First-principles data

MACE-MPA-0 (machine-learned potential) gives orthorhombic yttrium(III) selenide (space group Fddd, orthorhombic) (on the lattice of Y2S3) a minimum optical phonon frequency ω_min at the Γ point (imaginary modes negative) of 42.43 cm⁻¹.
BEEF-vdW gives monoclinic SnPbZn₂SeTe₃ (space group Pm, monoclinic) (remark: doubtful) an electron effective mass of 0.10 m₀.